* rhombohedral Li2ZrWO6 (R3): DFT-PBEsol cell volume per atom 10.7 Å3/atom